Simulation summary

We ran MVS on YWAs3 (space group P2_1/m, monoclinic) (-1.5% biaxial strain in the (001) plane) and found that its E_onset (α = 10 μm⁻¹) is 0.684 eV, its reflectance (589 nm) is 38.45 %, its n(589 nm) is 2.692, its imaginary part of the refractive index at 589 nm is 1.966, its n(193 nm) is 1.639 and its imaginary part of the refractive index at 193 nm is 1.593.
When Nb2MoReSe8 (space group P3m1) is calculated with MS0, the N(E) within ~0.4 eV of EF is 0.508 states/eV per atom.
When Y9In3O2 (space group P-3m1, trigonal) (+1.8% shear strain between [11-20] and [1-100]) is calculated with r²SCAN, the calculated band gap is 0.00 eV.
We ran SevenNet-l3i5 (machine-learned potential) on Mn2CuIn (space group F-43m) and found that its enthalpy of formation is 0.27 eV atom⁻¹.